Simulation summary

Q: What does r2SCAN give for YAuO2 [P63/mmc, #194]?
A: The mass per unit volume is 8.00 g/cm^3, the E_hull (compound itself excluded from the hull) is 59 meV per atom and the cohesive energy is 5.75 eV/atom.

Task: estimate the r2SCAN+rVV10 result for Zn2Sn2Sb3P [C2].
Answer: mass per unit volume 5.53 g/cm^3, E_hull (compound itself excluded from the hull) 21 meV per atom and cohesive energy 2.86 eV/atom

Task: estimate the r2SCAN result for Bi2SiO5 [Cmc21, #36].
Answer: mass per unit volume 7.82 g/cm^3, E_hull (compound itself excluded from the hull) 11 meV per atom and cohesive energy 4.89 eV/atom

Task: estimate the r2SCAN result for BaIn2Al2 [C2/m, #12] (no spin).
Answer: mass per unit volume 5.23 g/cm^3, cohesive energy 3.17 eV/atom and DOS at the Fermi level 0.173 per eV per atom

Task: estimate the r2SCAN result for perovskite HoScO3.
Answer: mass per unit volume 7.08 g/cm^3 and E_hull (compound itself excluded from the hull) 21 meV per atom

Q: What does PBEsol give for Sc7Al3 [Immm, #71]?
A: The mass per unit volume is 3.14 g/cm^3, the E_hull (compound itself excluded from the hull) is 13 meV per atom and the DOS at the Fermi level is 1.31 per eV per atom.

Q: What does r2SCAN give for YPdAg2 [I4/mmm, #139]?
A: The mass per unit volume is 9.04 g/cm^3, the E_hull (compound itself excluded from the hull) is 13 meV per atom, the cohesive energy is 3.97 eV/atom and the DOS at the Fermi level is 0.32 per eV per atom.

Task: estimate the r2SCAN+rVV10 result for andalusite (Al2SiO5).
Answer: mass per unit volume 3.17 g/cm^3, E_hull (compound itself excluded from the hull) 18 meV per atom and cohesive energy 6.57 eV/atom
When it is measured, the density is 3.2 g/cm³ (andalusite, 293 K).

Q: What does r2SCAN give for melilite-type Ba2ZnGe2O7?
A: The mass per unit volume is 5.09 g/cm^3, the E_hull (compound itself excluded from the hull) is -22 meV per atom and the cohesive energy is 5.15 eV/atom.

Q: What does r2SCAN+rVV10 give for MgIn2Se2S2 [R-3m]?
A: The mass per unit volume is 4.43 g/cm^3, the E_hull (compound itself excluded from the hull) is 9 meV per atom and the cohesive energy is 3.65 eV/atom.

Task: estimate the r2SCAN result for HfZn [Pm-3m, #221].
Answer: mass per unit volume 11.52 g/cm^3, E_hull (compound itself excluded from the hull) 6 meV per atom, cohesive energy 4.19 eV/atom and DOS at the Fermi level 0.23 per eV per atom

Task: estimate the r2SCAN result for BaSrZr2O6 [Cmmm].
Answer: mass per unit volume 5.78 g/cm^3, E_hull (compound itself excluded from the hull) 22 meV per atom and cohesive energy 6.80 eV/atom

Q: What does r2SCAN give for Co2CuSi4 [R-3m, #166]?
A: The mass per unit volume is 5.91 g/cm^3, the cohesive energy is 4.71 eV/atom and the DOS at the Fermi level is 0.208 per eV per atom.

Task: estimate the rev-vdW-DF2 result for La2O [P4/mmm].
Answer: mass per unit volume 7.20 g/cm^3, E_hull (compound itself excluded from the hull) 31 meV per atom and DOS at the Fermi level 1.04 per eV per atom

Task: estimate the r2SCAN+U result for Rb2NaMnF6 [I4/mmm, #139].
Answer: mass per unit volume 4.01 g/cm^3 and E_hull (compound itself excluded from the hull) -34 meV per atom

Task: estimate the r2SCAN result for La3RhSe2 [I4/mmm, #139].
Answer: mass per unit volume 6.64 g/cm^3, E_hull (compound itself excluded from the hull) 40 meV per atom, cohesive energy 5.45 eV/atom and DOS at the Fermi level 0.66 per eV per atom